Calculated properties

Q: What does r²SCAN+rVV10 give for TlF4 in C2/m?
A: The enthalpy of formation is -1.54 eV atom⁻¹.

Task: estimate the r²SCAN result for La8CoRh5 in I-4.
Answer: enthalpy of formation -0.58 eV atom⁻¹

Task: estimate the r²SCAN result for HfMnAl2 in Cmcm.
Answer: enthalpy of formation -0.36 eV atom⁻¹

Task: estimate the r²SCAN result for Hf4PdC2 in Cmcm.
Answer: enthalpy of formation -0.83 eV atom⁻¹

Task: estimate the r²SCAN result for NiGa2 in I4/mmm.
Answer: enthalpy of formation -0.34 eV atom⁻¹

Q: What does r²SCAN+U give for FeZrSbO6 in P312?
A: The enthalpy of formation is -2.36 eV atom⁻¹.

Q: What does r²SCAN give for MgMnPd2 in I4/mmm?
A: The enthalpy of formation is -0.60 eV atom⁻¹.

Task: estimate the r²SCAN+rVV10 result for CaCe2Se4 in I-42d.
Answer: enthalpy of formation -2.25 eV atom⁻¹

Q: What does r²SCAN+U give for Li8MnO6 in R-3?
A: The enthalpy of formation is -2.07 eV atom⁻¹.

Q: What does r²SCAN+rVV10 give for LiTl2BSe4 in I-4?
A: The enthalpy of formation is -0.48 eV atom⁻¹.

Task: estimate the r²SCAN result for Sc4Fe2Ga5 in P2/m.
Answer: enthalpy of formation -0.39 eV atom⁻¹

Task: estimate the r²SCAN+U result for KMn3AlO8 in Cm.
Answer: enthalpy of formation -2.25 eV atom⁻¹

Task: estimate the r²SCAN+U result for Cu2Mn3Sn(PO4)6 in P1.
Answer: enthalpy of formation -2.11 eV atom⁻¹

Q: What does r²SCAN give for Ba4PbZr3O12 in Im-3m?
A: The enthalpy of formation is -3.18 eV atom⁻¹.

Task: estimate the r²SCAN result for CaGd2S2F4 in I4/mmm.
Answer: enthalpy of formation -3.62 eV atom⁻¹

Task: estimate the r²SCAN result for ordered Zr0.75Ti0.25N in Pm-3m.
Answer: enthalpy of formation -1.89 eV atom⁻¹

Q: What does r²SCAN give for SrScAu4Zn2 in R-3m?
A: The enthalpy of formation is -0.57 eV atom⁻¹.

Task: estimate the r²SCAN result for Mn3Ni in P4/mmm.
Answer: enthalpy of formation -0.14 eV atom⁻¹

Q: What does r²SCAN give for LaScPd2Si2 in P-3m1?
A: The enthalpy of formation is -1.01 eV atom⁻¹.

Task: estimate the r²SCAN+U+rVV10 result for KCoMnCl5 in C2/c.
Answer: enthalpy of formation -1.56 eV atom⁻¹

Task: estimate the r²SCAN+rVV10 result for Ra3NBr3 in C2/m.
Answer: enthalpy of formation -1.79 eV atom⁻¹

Task: estimate the r²SCAN result for SrMgGe2O6 in C2/c.
Answer: enthalpy of formation -2.46 eV atom⁻¹

Q: What does r²SCAN+rVV10 give for Tl2UO2(TeO3)2 in P2_1/c?
A: The enthalpy of formation is -1.77 eV atom⁻¹.

Q: What does r²SCAN give for Ir2Cu3 in R-3m?
A: The enthalpy of formation is 0.07 eV atom⁻¹.